First-principles data

Formula & System & Functional & Remark & Hf 4f7/2 relative binding energy (substrate line set to zero) [eV] & Initial-state contribution to the substrate-referenced hafnium 4f7/2 binding-energy shift [eV] & ΔBE_final(Hf 4f7/2) vs. substrate peak [eV] \\
\hline
clean m-HfO₂(-111) & surface Hf atom (bonded to 6 O, and to F of the adsorbate; 0.9 Å below the adsorbate-free surface's top heavy atom) beside intact adsorbed ClF3, adsorption density 0.76 nm⁻² & r2SCAN ΔSCF on r2SCAN+rVV10 geometries & its lab check passed, but had no case like this; at best metastable, as a reacted form is lower; less sure for a transition metal in a compound & -0.04 & -0.21 & 0.17 \\